DFT results

compound; case; method; remark; Zn 1s binding energy shift in the initial-state approximation, relative to the Zn mean in the pristine film [eV]; initial-state Zn 1s core-level shift (CLS) from the same atom's binding energy in the pristine structure [eV]
low-density a-InGaZnO4 model with ρ = 5.24 g·cm⁻³; "Zn atom (bonded to 4 O; 2.78 Å from the defect) at interstitial H (charge -1; as a hydroxyl; nearest metals Ga at 2.4 Å, Zn at 2.8 Å, In at 2.9 Å, Ga at 3.0 Å and Ga at 3.2 Å)"; r²SCAN; "not checked against measurements; a learned potential made the glass; it may ionize in a larger cell; metals trap two of the electrons, and in HSE06 such forms are almost never as stable as charge +1; includes a lasting rearrangement of the glass; without the cell's charged background, about 0.2 eV higher per unit of positive charge; with the core hole its sign may differ"; 0.10; -0.30